Simulation summary

r²SCAN+rVV10 gives Ir1 Rh1 Sn2 Ta2 [Pmmn] a net magnetic moment μ of 0.0 μ_B/atom. PBEsol+DMFT at 600 K gives H3 Mn1 O3 [Cc] (double counting: following, kelvin: 600) a magnetic-ion character at the poorer band edge in DMFT, set to 0 if gapless or if a wide band determines the gap of 63 %. r²SCAN+rVV10 predicts that As1 Au3 Cs3 Sb1 [R-3m] has an enthalpy of formation of -0.6 eV per atom. DFT (PBEsol) predicts that O4 Sb1 Y1 [P2/c] has a net magnetic moment μ of 0.0 μ_B/atom. r²SCAN+rVV10 predicts that Sc1 Te7 Th2 [P21/m] (non-spin-polarized) has a volume of 32 A^3/atom. r²SCAN+rVV10 predicts that Cr1 Li3 O5 Tc1 [P1] has a theoretical density of 4.85 g/cm³, a formation energy ΔEcp relative to the most competing phases of 43 meV atom⁻¹ and a cohesive energy of 5.12 eV per atom. r²SCAN+rVV10 predicts that F12 Li2 V5 [C2/m] has a volume of 12 A^3/atom. r2SCAN meta-GGA predicts that Mn2O3 [C2/c] has a theoretical density of 5.14 g/cm³, a formation energy ΔEcp relative to the most competing phases of 25 meV atom⁻¹ and a cohesive energy of 5.04 eV per atom. When Mn2O3 (Ia-3) is measured, the cohesive energy is 2267.9 kJ/mol (enthalpy of atomisation at 298 K). When Mn2O3 (phase not stated) is measured, the density is 5 g/cm³. r2SCAN meta-GGA gives SrHg2 [P6/mmm] a net magnetic moment μ of 0.0 μ_B/atom. r²SCAN+U predicts that Al1 Ba2 O6 U1 [Fm-3m] has a net magnetic moment μ of 0.0 μ_B/atom. r²SCAN+rVV10 gives In1 Na1 Te2 [I4/mcm] a net magnetic moment μ of 0.0 μ_B/atom. r2SCAN meta-GGA gives Ba1 Cu1 S3 Sc1 [Cmcm] a theoretical density of 4.43 g/cm³, a formation energy ΔEcp relative to the most competing phases of -75 meV atom⁻¹ and a cohesive energy of 5.02 eV per atom.